First-principles data

Compound & Space group & Case & experimental value & Functional & Remark & Total (electronic + ionic) dielectric constant \\
\hline
BeS$_2$ & Pa-3, No. 205 & - & - & N12 & - & 18 \\
BeZn4Se3Te2 & Imm2 & - & - & PBEsol & doubtful & 11 \\
Ca$_2$LiNSe & P4/mmm, No. 123 & - & - & r2SCAN & doubtful & 20 \\
In$_{2}$AlGaSe$_{6}$ & P1 & - & - & r2SCAN & - & 10 \\
GaN & R3m & - & GaN (hexagonal, P63mc): static permittivity 9 (298 K) & r2SCAN+D4 & - & 10 \\
Na2PdS2 & Cmc21 & - & - & PBEsol & - & 12 \\
AlNbO4 & P2/c & - & AlNbO4 (C2/m): static permittivity 12 (ceramic, microwave frequency) & r2SCAN & - & 22 \\
In2S3 & R-3 & - & In2S3 (β, I41/amd): static permittivity 13.5 (300 K, n-type) & PBEsol & doubtful & 20 \\
Cd2Zn2S3Se & Cmm2 & +3.6% uniaxial strain along [010] & - & r2SCAN & - & 9 \\
ordered K$_{0.75}$Rb$_{0.25}$Cl & Cmmm, No. 65 & - & - & r2SCAN & - & 5 \\
GaBa$_2$O$_3$Cl & P4/nmm, No. 129 & - & - & PBEsol & - & 17 \\
Sr$_2$SiO$_4$ (distrontium silicate) & Fddd, No. 70 & - & - & r2SCAN+D4 & - & 8 \\
cubic spinel zinc indate & - & - & - & PBEsol & doubtful & 11 \\
Zn$_2$AcPN$_4$ & I-42m, No. 121 & (100) biaxial strain, ε = +0.75% & - & r2SCAN & - & 16 \\
BaSrSc$_{2}$Se$_{6}$ & Cm & - & - & r2SCAN & - & 15 \\
Al$_4$C$_2$SSe & I-4, No. 82 & - & - & PBEsol & - & 11 \\